With DFT-r2SCAN, we obtain for hexagonal LiKSO4 a lattice constant a of 5.109 Å and a lattice parameter c of 8.711 Å. Measurements on LiKSO4 (P63) find a = 5.13, c = 8.6 Å (II, 298 K).
With GAM, we obtain for the SnNi2Ti2(100) surface (P42/mnm, No. 136) (film 10.1 angstroms in thickness) (remark: doubtful: it includes the strain energy of another functional's geometry) a surface energy γ of 2.19 J/m^2.
Calculations on a neutral Pd antisite on the Cu site (site 2 of 2) in Cu6Pd6Ca (C2/m, No. 12) (26-atom host supercell, chemical potentials taken from the elemental phases) with DFT-HSE06 (remark: doubtful: it includes the strain energy of another functional's geometry) yield a formation energy E_f of 0.20 eV.
With DFT-r2SCAN, we obtain for the NpCl3(0001) surface (P63/m, No. 176) (film 10.5 angstroms in thickness) an electron affinity (EA) of 3.30 eV.